Simulation summary

Task: estimate the r2SCAN meta-GGA result for Rh_Ti in rocksalt titanium monocarbide (1 of 16 replaced).
Answer: DOS near E_F (about ±0.4 eV) 0.222 states/eV per atom

Task: estimate the r2SCAN meta-GGA result for the (110) surface plane of AgCuSn in F-43m (thickness t = 4.3 Å).
Answer: DOS near E_F (about ±0.2 eV) 0.640 states/eV per atom

Q: What does GGA-PBEsol give for the (110) surface plane of CaYCu2Ga4 in Amm2 (thickness t = 7.1 Å)?
A: The surface energy per unit area is 1.31 J/m2.

Task: estimate the MACE-MPA-0 (machine-learned potential) result for Be_Ge in thortveitite-type scandium pyrogermanate (1 of 6 replaced).
Answer: substitution energy 1.85 eV

Q: What does r2SCAN meta-GGA give for a neutral Mn vacancy in MnFeGe in P-62m (27-atom cell)?
A: The DOS near E_F (about ±0.4 eV) is 0.545 states/eV per atom, the spin polarization near E_F is -56.05 %, the net magnetic moment of the simulation cell (spin only) is 43.03 μ_B and the largest single-site spin moment (m_max) is 3.352 μ_B.

Task: estimate the GGA-PBEsol result for a (101) slab of IrAuSn4 (film thickness ~11 Å, {111}-oriented with respect to the parent cubic axes).
Answer: workfunction 4.20 eV

Q: What does TM give for Mo substituting for Ti in Ti3Al in P63/mmc (1 in 18)?
A: The calculated HOMO-LUMO gap is 0.000 eV.

Q: What does mBEEF give for Hf substituting for Nb in Nb4N5 in I4/m (25% Hf)?
A: The DOS near E_F (about ±0.4 eV) is 0.201 states/eV per atom.

Q: What does r2SCAN meta-GGA give for a neutral Ge-on-Pd antisite (site 2 of 5) in Pd12Ag3Ge in P4/mmm (32-atom cell)?
A: The average nearest-neighbor outward relaxation at the defect site is -0.055 Å and the largest displacement of a host atom is 0.085 Å.

Q: What does r2SCAN meta-GGA give for Cd_Al (next to 6 Al, 4 Co and 4 Cu) in RuCoCu2Al4 in P4mm (1 of 16 replaced)?
A: The lattice constant a is 2.974 Å, the c-axis length is 11.65 Å, the average distance from the dopant site to its 14 nearest neighbors is 2.771 Å and the ΔV/V (per-atom volumes) is 1.573 %.

Task: estimate the WC result for the (10-10) surface plane of BaZrNb2O8 in P-3m1 (thickness t = 5.1 Å).
Answer: ionization potential 6.12 eV

Task: estimate the GGA-PBEsol result for Pd substituting for Co (next to 9 Co and 3 Ni) in Co3Ni3Cu in R3m (8.33% Pd).
Answer: lattice constant a 2.469 Å, c-axis length 42.53 Å, average distance from the dopant site to its 12 nearest neighbors 2.492 Å and ΔV/V (per-atom volumes) 1.626 %

Task: estimate the r2SCAN-L result for SrMnCr2O8 in P-3 (remark: not the ground state).
Answer: largest single-site spin moment (m_max) 4.192 μ_B

Q: What does HSE06 hybrid DFT give for Fe4SiGe3 in Im-3m?
A: The DOS near E_F (about ±0.4 eV) is 0.115 states/eV per atom.

Task: estimate the SevenNet-0 (machine-learned potential) result for MgMnNi2N in P4/mmm.
Answer: elastic stiffness constant C44 27.17 GPa, ν_VRH 0.385, longitudinal wave velocity of the polycrystalline aggregate 5.489 km/s, isotropic aggregate V_S 2.372 km/s and Debye temperature from elastic constants 354.5 K

Task: estimate the GGA-PBEsol result for a neutral Mo vacancy in HfWMo2Si8 in Cmmm (24-atom cell, from the pure elements).
Answer: ΔE_f 4.24 eV

Task: estimate the HSE06 hybrid DFT result for S_P in ZnGePAs in Cc (1 of 8 replaced).
Answer: calculated widest DOS gap near the Fermi level E_F 1.185 eV and calculated HOMO-LUMO gap 0.000 eV

Q: What does HSE06+D3 give for ZnAs2F12 in P-1?
A: The lattice constant a is 4.953 Å, the lattice parameter b is 5.260 Å, the c-axis length is 8.625 Å, the crystal density is 3.885 g/cc, the mean distance to the closest neighbouring atom is 1.760 Å and the mean spacing of neighbouring layers is 8.227 Å.

Q: What does PET-MAD-S 1.6 (machine-learned potential) give for the (010) surface plane of BaSrGe2 in Pmc21 (thickness t = 18.8 Å)?
A: The surface energy per unit area is 0.72 J/m2.

Q: What does HSE06 hybrid DFT give for the (100) surface plane of orthorhombic perovskite lanthanum vanadite (thickness t = 5.5 Å) (remark: not the ground state)?
A: The largest single-site spin moment (m_max) is 1.522 μ_B.

Q: What does r2SCAN meta-GGA give for PbSn4SeTe4 in I4/mmm?
A: The volume per atom is 31.8 Å³ per atom.

Q: What does HSE06 hybrid DFT give for the (101) surface plane of SnGeSe4 in P-42c (thickness t = 10.1 Å)?
A: The surface energy per unit area is 0.16 J/m2.

Task: estimate the r2SCAN meta-GGA result for the (010) surface plane of HfNbN2 in Pbcm (thickness t = 10.5 Å).
Answer: surface energy per unit area 2.15 J/m2

Task: estimate the HSE06 hybrid DFT result for the (100) surface plane of Zr4IrGa in I422 (thickness t = 9.9 Å) (remark: doubtful: it includes the strain energy of another functional's geometry).
Answer: surface energy per unit area 2.03 J/m2